Calculated properties

An O atom (bonded to 3 In; 3.11 Å from the defect) at an O vacancy holding one H (charge +1; as H on metal; the missing O was bonded to 2 In and 1 Zn; nearest metals In at 1.7 Å, In at 2.4 Å, Ga at 3.1 Å, Zn at 3.3 Å and In at 3.6 Å) in low-density amorphous InGaZnO4 (4.75 g/cm³) was studied in r2SCAN (remark: such values missed their lab check; a learned potential made the glass), where its oxygen-17 quadrupolar coupling C_Q equals 5.73 MHz and its EFG tensor asymmetry equals 0.67.